First-principles data

amorphous Ge50Si17Se33 was studied in r2SCAN (remark: a learned potential made the glass), where its static dielectric constant equals 16.3.

Within r2SCAN, non-crystalline Ti17Hf16.3O66.7 (remark: a learned potential made the glass) is found to have a static dielectric constant of 22.6.